Simulation summary

| Crystal | Space group | System | Functional | Remark | Result |
|---|---|---|---|---|---|
| IrRh₅Pt₂Al₈ | No. 69 | - | r²SCAN | - | enthalpy of formation -1.1 eV per atom |
| Hf2ZrTi2S10 | P-3m1 | neutral S vacancy (site 3 of 5), 45-atom cell, from the pure elements | SevenNet-l3i5+D3(BJ) (machine-learned potential) | - | formation energy E_f 3.5 eV |
| Ba2CaRuO6 | Fm-3m | (110) surface, 5.9 Å film | vdW-DF2 | not the ground state; doubtful: it includes the strain energy of another functional's geometry | specific surface energy 1.2 J m-2 |
| CaNi4Sb2 | P42/mnm | neutral Ca vacancy, 28-atom cell, from the pure elements | r²SCAN | - | formation energy E_f 2.2 eV |
| PdZrMoSe₆ | No. 8 | neutral B in an interstitial position, 27-atom cell, from the pure elements | HSE06 | doubtful: it includes the strain energy of another functional's geometry | formation energy E_f 1.2 eV |
| Ta2Ru5Rh | Amm2 | - | MACE-MPA-0 (machine-learned potential) | - | K_0 299 GPa |
| PtGeTe (010) | No. 29 | 18.9 Å film | r²SCAN | - | VBM depth below vacuum 5.1 eV |
| RbKAuAs | No. 40 | - | HSE06 | doubtful: it includes the strain energy of another functional's geometry | enthalpy of formation -0.5 eV per atom |
| Cd4GaP7 | P1 | middle pair | r2SCAN+rVV10 | doubtful: it includes the strain energy of another functional's geometry | defect pairing energy (negative when pairing is favourable) -0.219 eV |
| Ca2ZnSn | P4/mmm | - | vdW-DF2 | - | DOS near E_F (about ±0.4 eV) 0.431 states/eV per atom |
| NbPt | Pmma | (100) surface, 4.6 Å film | HSE06 | - | vacuum work function 4.5 eV |
| CuHgSI | No. 33 | - | LDA | doubtful: it includes the strain energy of another functional's geometry | enthalpy of formation -0.4 eV per atom |
| SnGe₂N₄ | No. 227 | neutral Sn vacancy, 28-atom cell | r²SCAN | - | average outward displacement of the defect's nearest neighbors 0.254 angstrom; largest displacement of a host atom 0.292 angstrom |
| HfNb2MoB4 | C2/m | - | r²SCAN | - | calculated E_g 0.0 eV |
| AlGaTiO₅ | No. 36 | - | r²SCAN | - | density ρ 4.373 g/cc; average nearest-neighbour interatomic distance 1.871 angstrom; unit cell dimension a 3.621 angstrom; b 9.590 angstrom; c-axis length 9.821 angstrom; mean Al–neighbor distance (6 nearest neighbors) 1.920 angstrom |
| Ag5Al | P-62m | (10-10) surface, 12.8 Å film | HSEsol | doubtful | DOS near E_F (about ±0.2 eV) 0.236 states/eV per atom |
| ordered ZrS₁.₇₅Se₀.₂₅ | No. 8 | 2D sheet, 2 layers | r2SCAN+D3(BJ) | - | electron effective mass 0.52 m_e |
| L12-ordered Au₃Cu (311) | - | 7.2 Å film | WC | - | vacuum work function 4.8 eV |
| CuIn₂AsSe₂ | No. 119 | Se-site Sb, 1 in 10 | r²SCAN | - | ΔE_sub 1.5 eV |
| Na₂H₄AlO₄Cl | No. 129 | neutral Al vacancy, 48-atom cell, from the pure elements | PET-OMat-S (machine-learned potential) | - | formation energy E_f 8.6 eV |
| V8Pt | - | (101) film, about 11 Å thick ({310} on the underlying cubic axes) | vdW-DF2 | - | DOS near E_F (about ±0.2 eV) 1.132 states/eV per atom |
| V3Mn2Co | P4/mmm | (110) surface, 4.0 Å film | optPBE-vdW | - | vacuum work function 4.8 eV |
| Hf₂NbSnS₈ | No. 10 | - | r2SCAN+SOC | - | DOS near E_F (about ±0.4 eV) 0.269 states/eV per atom |
| Hf₅Si₃ | No. 193 | Si-site Ru, 1 in 12 | r2SCAN+SOC | doubtful: it includes the strain energy of another functional's geometry | ΔE_sub 1.6 eV |
| Au₆Ag₅Ge (010) | No. 12 | 4.3 Å film | MACE-MPA-0 (machine-learned potential) | - | specific surface energy 0.8 J m-2 |
| Mg₃Co₄Si₄ | No. 217 | Mg-site Cd, 1 in 12 | r2SCAN+SOC | - | ΔE_sub 0.9 eV |
| ZrIrPdAl | No. 216 | - | PET-OMat-S (machine-learned potential) | - | enthalpy of formation -0.9 eV per atom |
| CdHgSSe | No. 156 | - | SG4 | - | calculated ε(lowest unoccupied) − ε(highest occupied) 0.000 eV |
| Ca₃Ir₂Ge₄ (010) | No. 12 | 8.6 Å film | r2SCAN+SOC | - | vacuum work function 4.0 eV |
| Pu₂ZnGa₃ | No. 166 | - | PBEsol | - | density ρ 11.60 g/cc; average nearest-neighbour interatomic distance 2.740 angstrom; unit cell dimension a 5.466 angstrom; c-axis length 12.67 angstrom; mean Zn–neighbor distance (6 nearest neighbors) 2.635 angstrom; mean Ga–neighbor distance (6 nearest neighbors) 2.700 angstrom |
| ZrTiSe4 | P2/m | Re substituting for Ti, 1 in 4 | r²SCAN | - | DOS near E_F (about ±0.4 eV) 0.174 states/eV per atom; spin polarisation of the electronic states near the Fermi level -5.58 %; total spin magnetic moment of the cell 2.96 μB; largest local magnetic moment (spin contribution) 1.856 μB |
| Ba₂Pd₄As₂BiSb | No. 63 | - | LAK | - | DOS near E_F (about ±0.4 eV) 0.398 states/eV per atom |